BaCaF2 [R-3m], (10-10) surface, 6.3 Å film
functional: SOGGA
remark: doubtful: it includes the strain energy of another functional's geometry
surface energy per unit area: 0.54 J m-2